Simulation summary

According to r²SCAN+D4, CdI2-type GeI2 in P-3m1 has a theoretical difference between the minimum direct gap and the fundamental band gap of the freestanding monolayer of 0.35 eV, a depth of the highest occupied state below the vacuum level in an isolated layer of 6.05 eV, a vacuum-level shift from one side of a freestanding layer to the other of 0.00 eV, a theoretical bandgap difference ΔEg (isolated layer minus bulk crystal) of 0.20 eV and an isolated-layer net areal moment density m/A of 0 μB per nm². According to r²SCAN+rVV10, AgAuTe in C222 has a theoretical difference between the minimum direct gap and the fundamental band gap of the freestanding monolayer of 0.00 eV, a depth of the highest occupied state below the vacuum level in an isolated layer of 5.09 eV, a vacuum-level shift from one side of a freestanding layer to the other of 0.00 eV, a theoretical bandgap difference ΔEg (isolated layer minus bulk crystal) of 0.44 eV and an isolated-layer net areal moment density m/A of 0 μB per nm². According to r²SCAN+D4, BiCdO2I in P21/m has a theoretical difference between the minimum direct gap and the fundamental band gap of the freestanding monolayer of 0.00 eV, a depth of the highest occupied state below the vacuum level in an isolated layer of 6.04 eV, a vacuum-level shift from one side of a freestanding layer to the other of 0.00 eV, a theoretical bandgap difference ΔEg (isolated layer minus bulk crystal) of -0.18 eV and an isolated-layer net areal moment density m/A of 0 μB per nm². According to r²SCAN+D4, Hg₂Br in C2/m has a theoretical difference between the minimum direct gap and the fundamental band gap of the freestanding monolayer of 0.40 eV, a depth of the highest occupied state below the vacuum level in an isolated layer of 6.10 eV, a vacuum-level shift from one side of a freestanding layer to the other of 0.00 eV, a theoretical bandgap difference ΔEg (isolated layer minus bulk crystal) of 1.28 eV and an isolated-layer net areal moment density m/A of 0 μB per nm². At the r²SCAN+D4 level, alpha-TiNI in Pmmn shows a theoretical difference between the minimum direct gap and the fundamental band gap of the freestanding monolayer of 0.00 eV, a depth of the highest occupied state below the vacuum level in an isolated layer of 5.56 eV, a vacuum-level shift from one side of a freestanding layer to the other of 0.00 eV, a theoretical bandgap difference ΔEg (isolated layer minus bulk crystal) of 0.08 eV and an isolated-layer net areal moment density m/A of 0 μB per nm². At the r²SCAN+D4 level, 1T-HfSe2 in P-3m1 shows a theoretical difference between the minimum direct gap and the fundamental band gap of the freestanding monolayer of 0.83 eV, a depth of the highest occupied state below the vacuum level in an isolated layer of 5.90 eV, a vacuum-level shift from one side of a freestanding layer to the other of 0.00 eV, a theoretical bandgap difference ΔEg (isolated layer minus bulk crystal) of 0.14 eV and an isolated-layer net areal moment density m/A of 0 μB per nm². According to r²SCAN+D4, Ge₂AsP in Pnma has a theoretical difference between the minimum direct gap and the fundamental band gap of the freestanding monolayer of 0.02 eV, a depth of the highest occupied state below the vacuum level in an isolated layer of 5.81 eV, a vacuum-level shift from one side of a freestanding layer to the other of 0.00 eV, a theoretical bandgap difference ΔEg (isolated layer minus bulk crystal) of 1.63 eV and an isolated-layer net areal moment density m/A of 0 μB per nm². At the r²SCAN+rVV10 level, InSI in Pmmn shows a theoretical difference between the minimum direct gap and the fundamental band gap of the freestanding monolayer of 0.00 eV, a depth of the highest occupied state below the vacuum level in an isolated layer of 6.56 eV, a vacuum-level shift from one side of a freestanding layer to the other of 0.00 eV, a theoretical bandgap difference ΔEg (isolated layer minus bulk crystal) of 0.25 eV and an isolated-layer net areal moment density m/A of 0 μB per nm². According to r²SCAN+rVV10, GaAsCl in P3̄m1 has a theoretical difference between the minimum direct gap and the fundamental band gap of the freestanding monolayer of 0.00 eV, a depth of the highest occupied state below the vacuum level in an isolated layer of 6.94 eV, a vacuum-level shift from one side of a freestanding layer to the other of 0.00 eV, a theoretical bandgap difference ΔEg (isolated layer minus bulk crystal) of 0.02 eV and an isolated-layer net areal moment density m/A of 0 μB per nm². At the r²SCAN+rVV10 level, Mo₂SBr₂ in Cmcm shows a theoretical difference between the minimum direct gap and the fundamental band gap of the freestanding monolayer of 0.00 eV, a depth of the highest occupied state below the vacuum level in an isolated layer of 5.07 eV, a vacuum-level shift from one side of a freestanding layer to the other of 0.00 eV, a theoretical bandgap difference ΔEg (isolated layer minus bulk crystal) of 0.02 eV and an isolated-layer net areal moment density m/A of 0 μB per nm². At the r²SCAN+rVV10 level, AgNbCl₆ in C2 (orbitals: Ag Cl Nb) shows a theoretical difference between the minimum direct gap and the fundamental band gap of the freestanding monolayer of 0.03 eV, a depth of the highest occupied state below the vacuum level in an isolated layer of 7.18 eV, a vacuum-level shift from one side of a freestanding layer to the other of 0.00 eV, a theoretical bandgap difference ΔEg (isolated layer minus bulk crystal) of 0.25 eV and an isolated-layer net areal moment density m/A of 0 μB per nm². At the r²SCAN+rVV10 level, InSeBr in R3m shows a theoretical difference between the minimum direct gap and the fundamental band gap of the freestanding monolayer of 0.36 eV, a depth of the highest occupied state below the vacuum level in an isolated layer of 6.62 eV, a vacuum-level shift from one side of a freestanding layer to the other of 0.08 eV, a theoretical bandgap difference ΔEg (isolated layer minus bulk crystal) of 0.38 eV and an isolated-layer net areal moment density m/A of 0 μB per nm². According to optB86b-vdW, TeI in R3̄m has a theoretical difference between the minimum direct gap and the fundamental band gap of the freestanding monolayer of 0.12 eV, a depth of the highest occupied state below the vacuum level in an isolated layer of 5.97 eV, a vacuum-level shift from one side of a freestanding layer to the other of 0.00 eV, a theoretical bandgap difference ΔEg (isolated layer minus bulk crystal) of 0.52 eV and an isolated-layer net areal moment density m/A of 0 μB per nm². According to r²SCAN+rVV10, CrSeCl in Pmma has a theoretical difference between the minimum direct gap and the fundamental band gap of the freestanding monolayer of 0.00 eV, a depth of the highest occupied state below the vacuum level in an isolated layer of 6.03 eV, a vacuum-level shift from one side of a freestanding layer to the other of 0.00 eV, a theoretical bandgap difference ΔEg (isolated layer minus bulk crystal) of 0.02 eV and an isolated-layer net areal moment density m/A of 0 μB per nm². At the r²SCAN+rVV10 level, ZnCl2 in R-3m shows a theoretical difference between the minimum direct gap and the fundamental band gap of the freestanding monolayer of 0.06 eV, a depth of the highest occupied state below the vacuum level in an isolated layer of 8.17 eV, a vacuum-level shift from one side of a freestanding layer to the other of 0.00 eV, a theoretical bandgap difference ΔEg (isolated layer minus bulk crystal) of 0.39 eV and an isolated-layer net areal moment density m/A of 0 μB per nm².